Computed values

Crystal; Space group; Case; Theory; Result
hexagonal RhBe6; P-6m2; -; r2SCAN with the coupling to phonons; Sommerfeld coefficient γ in r2SCAN 4.13 mJ/(mol K²)
trigonal Ca2Tl6N; P-3m1; -; r2SCAN+rVV10; volume 26 Å³ per atom
half-Heusler LiCdAs; -; temperature: 300, grain: 50; DFT (r2SCAN); "lattice thermal conductivity along c at 300 K by the Boltzmann equation in r2SCAN 7.51 W/(m K); share of the lattice thermal conductivity in r2SCAN at 300 K that is left in grains of 50 nm 28 %"
cubic ZrCu; Pm-3m; -; DFT (r2SCAN); calculated band gap 0.0 eV